Computed values

Within PW91, KMgAs (P4/nmm, tetragonal) (biaxially strained by +1.5% in the (100) plane) is found to have a V/N of 28.3 Å^3/atom.
Sr2MnFeO6 (P4/mmm, tetragonal) was studied in WC, where its total magnetic moment per atom equals 0.65 Bohr magnetons per atom.